{"formula": "NaCl-type potassium hydride", "xc": "AM05", "conduction-band effective mass [m_e]": 0.51}
{"formula": "metallic silver", "sg": "Fm-3m", "lab value": "bulk modulus 103 GPa (fcc, polycrystal)", "xc": "GFN1-xTB (tight binding)", "compression modulus [GPa]": 113}
{"formula": "SrGa2HfO6", "sg": "Imm2", "xc": "r²SCAN", "formation energy per atom [eV per atom]": -2.71}
{"formula": "ordered Cd0.5Zn0.5Te", "sg": "R3m", "case": "+2% biaxial strain in (0001), no Poisson relaxation", "xc": "GLLB-SC", "conduction-band effective mass [m_e]": 0.08}
{"formula": "TlI-type thallium monobromide", "lab value": "TlBr (CsCl type, Pm-3m): band gap 2.68 eV", "xc": "GLLB-SC", "calculated VBM–CBM gap [eV]": 3.80}
{"formula": "Ni3Cu4", "sg": "C2/m", "case": "+1.5% strain applied along the [010] axis", "xc": "PET-OMat-S (machine-learned potential)", "V/N [Å3/atom]": 11.3}
{"formula": "Ba2TiSnO6", "sg": "P4/mmm", "xc": "GGA-PBE", "conduction-band effective mass [m_e]": 0.67}
{"formula": "rhombohedral LaGaO3", "sg": "R-3c", "xc": "GGA-PBE", "conduction-band effective mass [m_e]": 0.47}